compound  symmetry  system  observed  method  remark  net magnetization [μB/atom]
Hf2TiCrN4  I-4m2  (100) surface, 8.8 Å film  -  r²SCAN+rVV10  -  0.41
Ga3Pt2FeU3  P-6  -  -  DFT (PBEsol)  doubtful  0.47
Fe2RuOsP4  Pm  -  -  r²SCAN+rVV10  -  0.11
AlNdH6  R-3m  -  -  optB86b-vdW+U  -  0.37
PdRhFe  P4/nmm  -  -  HSE12  -  1.57
Co9Nb2Ta(0001) surface  R-3m  film 12.3 angstroms in thickness  -  HSE06 hybrid DFT  -  0.71
FePt3  P63/mmc  -  FePt3 (disordered, Fm-3m): saturation moment per atom = 1 μB (disordered by plastic deformation, 24.9 at.% Fe)  r2SCAN meta-GGA  -  1.24
RhCo3Ni2Al6  C2/m  (001) surface, 6.1 Å film  -  DFT (PBEsol)  -  0.01
FeIr2  P-3m1  (11-20) surface, 6.7 Å film  -  DFT (PBEsol)  -  0.85
CrFeYSi2(1 0 0) surface  I-4m2  film 5.8 angstroms in thickness  -  TASK  -  1.14
Ni4PtCo4(1 1 0) surface  I4/mmm  film 5.3 angstroms in thickness  -  DFT (PBEsol)  -  1.20
AlPd3Ni4  Fmmm  -  -  GAM  -  0.31
Co2AgAl4  R3m  -  -  r2SCAN meta-GGA  -  0.33
Ba2UMnS5O  I4mm  -  -  HSE06 hybrid DFT  -  0.50
PtNi  -  thin (001)-oriented layer, around 8 Å in thickness  -  DFT (PBEsol)  -  0.50
GaNi8Pt2(1 1 0) surface  C2/m  film 3.5 angstroms in thickness  -  HSE06 hybrid DFT  -  0.74
CoPt5Ni4  P4/mmm  (110) surface, 5.7 Å film  -  HSE06 hybrid DFT  -  0.89
IrCrHf2  P4/mmm  -  -  DFT-LDA  -  0.21
Ti2VSe6  C2/m  -  -  r²SCAN+D3(BJ)  -  0.15
SrFe2P2  I4/mmm  (101) surface, 3.6 Å film  -  PBEsol+SOC  -  0.76
Ni2Pd3Fe3Mn2  P4mm  -  -  HSE06 hybrid DFT  not the ground state  2.08
fluorite neptunium dioxide  -  -  -  PBEsol+SOC  -  0.89
Al5Rh6Mn(0 1 0) surface  Cmmm  film 18.9 angstroms in thickness  -  HSE12s  -  0.42
Mn6BGe2  P-62m  -  -  r2SCAN meta-GGA  -  2.09
Cu2Pt  -  thin (001)-oriented layer, thickness ≈ 11 Å, Fe substituted for the outermost Cu  -  HSE06 hybrid DFT  -  0.66
Fe4Al3  -  (001) film, about 10 Å thick ({100} on the underlying cubic axes), with Ga for the outermost Al  -  DFT-LDA  -  1.08
CoNi2  C2/c  (001) surface, 12.0 Å film  -  HSE06 hybrid DFT  -  1.20
FeCo3Pd2  P3m1  -  -  HSE06 hybrid DFT  -  1.68
Fe2Mn(0 0 1) surface  Fmmm  film 17.9 angstroms in thickness  -  WC  -  1.66
CrCaO3  -  thin (001)-oriented layer, thickness ≈ 8 Å, Se substituted for the outermost O  -  MVS  -  0.53
Fe3As(10-10) surface  P63/mmc  film 8.7 angstroms in thickness  -  DFT (PBEsol)  -  1.67
Al4Co3(11-20) surface  R3m  film 5.4 angstroms in thickness  -  DFT (PBEsol)  -  0.49